rhombohedral ZnInGaO<sub>4</sub> in R3m, No. 160, vanadium incorporated on the Zn sublattice, ordered cell, defect charge +3, defect density 1e20 cm⁻³, relaxation time approximation at 300 K, scattering by free carriers not included | r2SCAN + T-matrix and Boltzmann transport (remark: this method missed its lab check on dopants that give free carriers; the defect's scattering is probably a little low; the real, disordered material conducts heat much less well) | frequency below which phonons carry 50% of the heat 1.3 THz | mean free path below which phonons carry 50% of the heat 310 nm